Calculated properties

At the r²SCAN level, AlAs<sub>6</sub>Ga<sub>2</sub>In<sub>3</sub> in P31m, trigonal shows a harmonic mean of the directional hole effective masses of 0.110 m0, a Voigt–Reuss–Hill shear modulus of 35.02 GPa, a Hill Young's modulus E<sub>H</sub> of 88.77 GPa, an elastic stiffness coefficient c<sub>11</sub> of 112.4 GPa and an elastic stiffness coefficient c<sub>12</sub> of 42.76 GPa.
According to PBE+D4, a two-dimensional crystal of ordered Zn<sub>0.5</sub>Hg<sub>0.5</sub>Br<sub>2</sub> (in-plane strain: +3.6%, biaxial) has a harmonic mean of the directional hole effective masses of 0.989 m0, an energy relative to the unstrained structure of 13.75 meV atom⁻¹ and an average in-plane stress (tensile positive) of 1.337 N/m.
According to PBEsol, BaINSr in R3m, rhombohedral (remark: doubtful) has a harmonic mean of the directional hole effective masses of 8.297 m0.
At the rev-vdW-DF2 level, silicon carbide in P-6m2, hexagonal (+3.6% (0001) biaxial strain, out-of-plane dimension fixed) (remark: doubtful) shows a harmonic mean of the directional hole effective masses of 0.719 m0. As measured, unstrained SiC (α, P63mc) has a hole mass of 1 m_e (weighted average).
At the PBE+D3(BJ) level, ordered AlAs<sub>0.5</sub>Sb<sub>0.5</sub> in Pmn2<sub>1</sub>, orthorhombic (-4.5% uniaxial strain parallel to [010]) (remark: doubtful) shows a harmonic mean of the directional hole effective masses of 0.207 m0.
At the PBEsol level, MgSe<sub>4</sub>SnZn in I-4, tetragonal (applied [001]–[100] shear of +0.75%) shows a harmonic mean of the directional hole effective masses of 0.379 m0, an energy relative to the unstrained structure of 0.116 meV atom⁻¹ and a shear stress σ<sub>s</sub> of 0.187 GPa.
According to rev-vdW-DF2, MgSn3O4 in P4mm has a harmonic mean of the directional hole effective masses of 0.938 m0.
At the PBE+D3 level, ordered Cd<sub>0.5</sub>Hg<sub>0.5</sub>CaS<sub>2</sub> in P3m1, trigonal shows a harmonic mean of the directional hole effective masses of 0.390 m0.
At the rev-vdW-DF2 level, Al3P2As in I-4m2 shows a harmonic mean of the directional hole effective masses of 0.308 m0, a Voigt–Reuss–Hill shear modulus of 44.72 GPa, a Hill Young's modulus E<sub>H</sub> of 112.6 GPa, an elastic stiffness coefficient c<sub>11</sub> of 146.6 GPa and an elastic stiffness coefficient c<sub>12</sub> of 29.60 GPa.
At the r²SCAN level, ordered In<sub>0.25</sub>Ga<sub>0.25</sub>Al<sub>0.5</sub>N in Pm, monoclinic shows a harmonic mean of the directional hole effective masses of 0.617 m0.
According to LDA, ordered Si<sub>0.5</sub>Ge<sub>0.5</sub> in Cm, monoclinic has a harmonic mean of the directional hole effective masses of 0.143 m0.
According to PBEsol, Ba<sub>3</sub>O<sub>9</sub>SrTa<sub>2</sub> in P-3m1, trigonal (-1.6% (11-20) biaxial strain) (remark: doubtful) has a harmonic mean of the directional hole effective masses of 1.631 m0.
According to PBE, ordered Mg<sub>0.25</sub>Cd<sub>0.25</sub>Zn<sub>0.5</sub>O in P3m1, trigonal (+2.25% (0001) biaxial strain) (remark: doubtful: the gap is so narrow that the bands may be inverted) has a harmonic mean of the directional hole effective masses of 0.459 m0.
At the r²SCAN level, N<sub>3</sub>Na<sub>3</sub>W in Cc, monoclinic (+1.5% (010) biaxial strain, out-of-plane dimension fixed) (remark: doubtful) shows a harmonic mean of the directional hole effective masses of 3.200 m0.
According to r²SCAN, B-niobium pentoxide in C2/c, monoclinic (under uniaxial strain of +1.6% in the [010] direction, other dimensions fixed) has a harmonic mean of the directional hole effective masses of 2.896 m0.
According to PBE, BaO<sub>9</sub>Pb<sub>2</sub>Sn<sub>3</sub> in P4/mmm, tetragonal (+1% (001) biaxial strain) (remark: doubtful) has a harmonic mean of the directional hole effective masses of 1.624 m0.